{"compound": "a-InGaZnO4 (cooling rate 3 K/ps)", "system": "Ga atom (bonded to 4 O; 2.44 Å from the defect) at an O vacancy (charge 0; the missing O was bonded to 2 In and 1 Ga; nearest metals In at 1.4 Å, In at 2.3 Å, Ga at 2.4 Å, In at 3.1 Å and Zn at 3.2 Å)", "method": "r2SCAN meta-GGA", "remark": "not checked against measurements; a learned potential made the glass; with the core hole its sign may differ", "initial-state Ga 1s core-level binding energy shift relative to the Ga average in the defect-free film [eV]": 0.23, "defect-induced initial-state shift in the Ga 1s binding energy of the same atom [eV]": 0.49}